First-principles data

crystal & space group & case & functional & remark & result \\
\hline
gas-phase conversion of IrCl3 to Ir(SiH3)Cl2 via silylation by Si2H6 with release of SiH3Cl & - & - & ωB97M-V//ωB97X-D3(BJ) & - & Eckart tunneling factor at the highest transition state (100 °C) 1; Eckart tunneling factor at the highest transition state (200 °C) 1; Eckart tunneling factor at the highest transition state (300 °C) 1; Eckart tunneling factor at the highest transition state (400 °C) 1 \\
the reaction Ru(cyclo[C(CHCH3)CHCHCHCHCH])* → Ru* + cyclo[C(CHCH3)CHCHCHCHCH]* on Ru(0001) & - & - & harmonic transition-state theory on rev-vdW-DF2 & this method missed its lab check on barriers & log10 of the forward rate constant in s⁻¹ (200 °C) 8.7; log10 of the forward rate constant in s⁻¹ (300 °C) 9.3; log10 of the forward rate constant in s⁻¹ (400 °C) 9.8; log10 of the backward rate constant in s⁻¹ (300 °C, per site at unit coverages) 6.0 \\
hafnium oxide & Pca2$_1$ & Si-on-Hf substitution, charge -1, spin 1/2, about C1 symmetry, nucleus: O with 1 Si at 1.71 Å and 2 Hf at 2.11 to 2.23 Å, 1.71 Å from the atom with the most spin & HSE06 hybrid DFT & the electron may be partly the host's own & isotropic ¹⁷O hyperfine coupling a -52.9 MHz; axial ¹⁷O hyperfine coupling b (A∥ = a + 2b) -7.70 MHz; quadrupole coupling eQVzz/h of ¹⁷O 3.31 MHz; field-gradient asymmetry η 0.84; net spin on the atom (in its Voronoi cell) 0.049 electrons; net s spin on the atom (in its PAW sphere) 0.006 electrons \\
O-vacancy defect near the interface between Al$_2$O$_3$ and GaN(0001) & - & N-face (000-1) GaN/a-Al$_2$O$_3$ interface 2, site 1.7 Å into the Al$_2$O$_3$, bonded to 3 Al & HISS & one site in one model; shallow levels aren't counted; the defect moves or rebonds away from this site; a lower structure may be missing & stable charge with the Fermi level at the VBM of GaN 2 e; stable charge with the Fermi level at the CBM of GaN 0.00 e \\
initially bare MgO(100) surface at HBr coverage of 0.7 nm⁻² & - & 1.41 nm² surface cell & r2SCAN+rVV10 & from a provisional projection & mean Br-Mg ICOHP (added Br bonded to 1 Mg) -1.12 eV; mean Br-Mg bond order ICOBI (added Br bonded to 1 Mg) 0.16 \\
Ga adatom on a free-standing 1T-TiS$_2$ monolayer containing a single top-layer S vacancy & - & adsorbed state for incidence from below & r2SCAN+rVV10 & - & Bader charge of Ga 0.69 e; Hirshfeld moment of Ga 0.00 μB; net spin moment 3 μB; shortest Ga-S distance 2.63 Å \\
glassy InGaZnO$_4$ & - & O atom (bonded to 1 In, 2 Ga and 1 Zn; 2.67 Å from the defect) at an O vacancy holding two H (charge +2; as one H on metal and a hydroxyl; the missing O was bonded to 1 In, 1 Ga and 1 Zn; nearest metals Zn at 1.9 Å, Ga at 2.0 Å, In at 2.5 Å, Ga at 2.7 Å and Ga at 3.1 Å) & HSE06 on r2SCAN geometries & such values missed their lab check; a learned potential made the glass; the sign means little, as η is near 1 & quadrupole coupling C_Q of ¹⁷O -1.76 MHz \\
gold & Fm-3m & F interstitial & RPBE & not checked against measurements & formation energy relative to that of F's most stable site 0.73 eV \\
Al(CH3)3Br adsorbed on Mo(321) & - & - & r2SCAN+rVV10//rev-vdW-DF2 & the same calculation in rev-vdW-DF2 missed its lab check; some starts fell apart, so it may be short-lived & formation energy (against Al(s), HBr(g), CH4(g) and H2(g)) -1.82 eV \\
AlIr & Pm-3m & F trapped at a vacancy of Ir, nearest neighbors of F: 6 Al & r2SCAN meta-GGA & the real crystal is probably full of vacancies, unlike this ideal one & vibrational energy ħω of F in the fixed host (lowest of three modes) 21 meV; vibrational energy ħω of F in the fixed host (middle of three modes) 27 meV; vibrational energy ħω of F in the fixed host (highest of three modes) 30 meV \\
CH3C(CH2)NH2 adsorbed on Si-terminated CoSi2(111) & - & - & detailed balance with unit sticking on r2SCAN+rVV10//rev-vdW-DF2 & the same calculation in rev-vdW-DF2 missed its lab check on binding energies & log10 of the desorption rate constant in s⁻¹ (200 °C) 2.9; log10 of the desorption rate constant in s⁻¹ (300 °C) 5.3; log10 of the desorption rate constant in s⁻¹ (400 °C) 7.0 \\
alpha-quartz silica & P3$_2$21 & P-on-O substitution, charge 0, spin 1/2, about C1 symmetry, nucleus: O with 2 Si at 1.61 Å, 3.13 Å from the atom with the most spin & HSE06 hybrid DFT & - & net p spin on the atom (in its PAW sphere) 0.016 electrons \\
beta-silicon carbide & - & O-vacancy pair (O$_{\mathrm{C}}$–V$_{\mathrm{Si}}$), 3C polytype, charge +1, spin 3/2, about C3v symmetry, nucleus: Si with 4 C at 1.85 to 1.89 Å, 1.85 Å from the atom with the most spin, mean of 3 alike & PBEsol on HSE06 geometries & a state with opposed spins is lower; not HSE06's ground state; the isotropic part lacks core polarization & isotropic ²⁹Si hyperfine coupling a 8.58 MHz; axial ²⁹Si hyperfine coupling b (A∥ = a + 2b) 0.07 MHz \\
an isolated pair of neutral Be and Cl atoms & - & lowest electronic state found, head-on collision, by centre-of-mass energy & scalar-relativistic r2SCAN & not checked against measurements & distance of closest approach (at 1 eV) 1.304 Å; distance of closest approach (at 3 eV) 1.251 Å; distance of closest approach (at 10 eV) 1.126 Å; distance of closest approach (at 30 eV) 0.940 Å; distance of closest approach (at 100 eV) 0.658 Å; distance of closest approach (at 300 eV) 0.441 Å \\
pristine β-Si$_3$N$_4$(0001) & - & Al atom (bonded to 3 N of the surface) of reacted AlCl3 (split into Al (on N) and 3 × Cl (on Si)), adsorbate coverage of 0.67 per nm² & r2SCAN on r2SCAN+rVV10 geometries & the surface is metastable, as it has a lower form; other products may be lower & Bader charge of Al (ground state) 2.38 e; Bader charge of Al (with the core hole, counting its charge) 2.47 e; adsorbate's gain of Bader electrons with the core hole (which overstates the charge transfer) 0.68 \\
reaction of adsorbed cyclo[CCCH$_2$CH$_2$CCH(O)CH$_2$CH$_2$] with adsorbed O to adsorbed cyclo[CCCH$_2$CH$_2$CH(O)CCHCH$_2$] and OH on Ir(211) & - & - & harmonic transition-state theory on RPBE//rev-vdW-DF2 & - & log10 of the forward rate constant in s⁻¹ (200 °C, per site at unit coverages) -4.4; log10 of the forward rate constant in s⁻¹ (300 °C, per site at unit coverages) -1.3; log10 of the forward rate constant in s⁻¹ (400 °C, per site at unit coverages) 0.8; log10 of the backward rate constant in s⁻¹ (300 °C, per site at unit coverages) -4.0 \\
baddeleyite (zirconia) & - & C interstitial, charge -1, spin 1/2, about C1 symmetry, nucleus: O with 3 Zr at 2.04 to 2.16 Å, 2.67 Å from the atom with the most spin & r2SCAN on HSE06 geometries & this charge is never the stable one; in a test radical the isotropic part was over 25% off the all-electron value & isotropic ¹⁷O hyperfine coupling a -13.9 MHz; axial ¹⁷O hyperfine coupling b (A∥ = a + 2b) -5.40 MHz \\
polar orthorhombic (Pca21) Hf0.5Zr0.5O2 with Nd on 18.8% of the cation sites and compensating vacancies on 4.69% of the O sites & - & stress-free, one quasi-random Hf13Zr13Nd6O61 cell, uniform polarization reversal through the tetragonal structure & HSE06 on r2SCAN+rVV10 geometries & not checked against measurements; the polar phase is strongly distorted; the tetragonal structure is distorted; the reversed state isn't stable & barrier to reach the tetragonal phase 7.4 meV per formula unit \\
zinc-blende Si$_{0.5}$Ge$_{0.5}$ & - & Ag-on-Si substitution, alloy with ordered site occupancies, energetically preferred defect structure taken separately for each charge & HSE06 hybrid DFT & the spin is unsure; not checked against measurements & change in formation energy at a hydrostatic volume change of -1.5% (charge +1, Fermi level at the valence band top) 64 meV; change in formation energy at a hydrostatic volume change of +1.5% (charge +1, Fermi level at the valence band top) -64 meV; change in formation energy at -1% strain under uniaxial stress along [110] in the most favourable orientation (charge +1, Fermi level at the valence band top) 35 meV; change in formation energy at +1% strain under uniaxial stress along [110] in the most favourable orientation (charge +1, Fermi level at the valence band top) -15 meV \\
the gas-phase dissociation InMe(NMe2)⁻ → InMe⁻ + NMe2 & - & - & ωB97M-V//ωB97X-D3(BJ) & not checked against measurements & dissociation energy at 0 K 2.54 eV \\
Al2O3 on As-terminated GaAs(001) & - & mean line of the regular Ga atoms inside the GaAs in a stack & PBEsol ΔSCF on HSE06 geometries & one small model of the interface & difference of the Ga 2p binding energy from that of gaseous GaCl3 (the solid's counted from the valence band maximum of GaAs, and the gas's from the vacuum level) -9.17 eV \\
isolated Pd⁰–Cd⁰ atom pair & - & unrestricted formalism, lowest electronic state obtained & scalar-relativistic r2SCAN & spin-contaminated, so the true ground state's may differ & net number of unpaired spins (0.35 Å apart) 4; net number of unpaired spins (1.1 Å apart) 2 \\
the intermediate in the aqueous cleavage of the Ge-S bond of Ge(OH)3-SGeH3 (a cluster model of sulfur-passivated germanium) by HF & - & 3 further explicit waters, etchant at 1 mol/L, associative path; at this point: adduct & B3LYP-D4/C-PCM & - & Ge-S distance (bond to the leaving group) 2.225 Å; Ge-F distance (new bond) 1.866 Å; angle between the new bond and the bond to the leaving group 92 degrees \\
rhombohedral lithium niobate & R3c & Si interstitial & HSE06 hybrid DFT & a lower state may be missing; the guest may have taken a host atom's site; the host's gap is unsure; this method missed its lab check & transition level above valence band (+4/+2) 4.13 eV; transition level below conduction band (+4/+2) 1.10 eV \\
third intermediate in the aqueous cleavage of the Si-O bond of Si(OSiH3)2(NH2)-OSiH3 (a cluster model of silicon oxynitride) by HF & - & 3 further explicit waters, etchant at 1 mol/L, associative path; at this point: adduct & B3LYP-D4/C-PCM & - & Si-O distance (bond to the leaving group) 1.718 Å; Si-F distance (new bond) 1.690 Å; angle between the new bond and the bond to the leaving group 96 degrees \\
In-Ga-Zn oxide (amorphous, 3:1:2 metal atomic ratio) & - & H atom (of a hydroxyl; nearest O at 0.995 and 1.72 Å; its O has Zn at 1.99 Å (which has 4 O), Zn at 2.04 Å (3 O), In at 2.40 Å (6 O)) at interstitial H (charge -1; as a hydroxyl; nearest metals Zn at 2.4 Å, Zn at 2.4 Å, Zn at 2.5 Å, In at 2.8 Å and In at 2.9 Å) & r2SCAN meta-GGA & such values missed their lab check, which had only other elements; a learned potential made the glass; metals trap two of the electrons, and in HSE06 such forms are almost never as stable as charge +1 & quadrupole coupling C_Q of ²H 0.207 MHz; field-gradient asymmetry η 0.00 \\
In-Ga-Zn oxide (amorphous, 1:3:2 metal atomic ratio) & - & O atom (bonded to 1 In, 1 Ga and 1 Zn; 3.60 Å from the defect) at interstitial H (charge +1; as a hydroxyl; nearest metals Ga at 2.4 Å, Ga at 2.5 Å, Ga at 2.5 Å, Ga at 2.7 Å and In at 3.2 Å) & HSE06 on r2SCAN geometries & such values missed their lab check; a learned potential made the glass & quadrupole coupling C_Q of ¹⁷O -5.65 MHz \\
a free-standing (111) film of 5 cation layers cut from polar orthorhombic (Pca21) Hf0.5Zr0.5O2 & - & polar axis c, Hf and Zr in alternate planes, in-plane lattice relaxed, with areas as cut, with 1 × (OH⁻ added on the positive face and H⁺ added on the negative face) per 45 Å² cell & one-shot HSE06 on r2SCAN+rVV10 orbitals and geometries & this method missed its lab check; sensitive to the arrangement of H; the k-mesh can miss a band edge & ionisation energy (from the bulk band edge, polarization's positive face) 7.33 eV; ionisation energy (from the bulk band edge, polarization's negative face) 7.22 eV \\
oxidation of SiH$_2$F–GeH$_3$ (SiGe model cluster) at the Si–Ge bond by CH3COOOH(aq) & - & 1 M etchant, +3 explicit H2O, multi-step oxidation & ωB97M-V/C-PCM//B3LYP-D4 & this method missed its lab check; in ωB97M-V/SMD it lies below a neighboring minimum, so is no barrier from that side & Gibbs energy of the first transition state relative to the separated reactants (Si-O forms and H transfer, 25 °C) 43.0 kJ/mol \\
the gas-phase reaction BH2(CF3) → BH(CF3) + H & - & - & ωB97M-V//PBE0-D3(BJ) & not checked against measurements & bond dissociation enthalpy at 298 K 453.0 kJ/mol; Gibbs energy of reaction at 298 K and 1 bar 418 kJ/mol; Gibbs energy of reaction at 500 K and 1 bar 393 kJ/mol; Gibbs energy of reaction at 700 K and 1 bar 367 kJ/mol \\
one additional Cl atom incorporated in an amorphous Ta$_{36}$Si$_{14}$N$_{50}$ matrix & - & in one cell, at the highest saddle of the easiest endless path, with nearby atoms Ta 2.25, N 2.30, Ta 2.31, Ta 2.45, N 2.53, Ta 2.79 Å away, without zero-point energy & RPBE on rescaled r2SCAN geometries & not checked against measurements; a most stable site has a host atom moved to another place, and a lower one may have been missed; for H in metallic glasses such barriers are mostly above the measured ones; a learned potential made the glass & activation energy of diffusion 4.12 eV \\
molecular O$_2$ interstitial defect in amorphous InZnO (In/Zn = 1/5) & - & Fermi level at the bottom of the conduction band, with O$_2$ gas as the reference state & r2SCAN meta-GGA & a learned potential made the glass; not checked against measurements, and a related check on crystals missed; without dispersion & standard deviation over sites beside voids of the formation energy (charge -1) 0.57 eV; standard deviation over sites beside voids of the formation energy (charge -2) 0.67 eV \\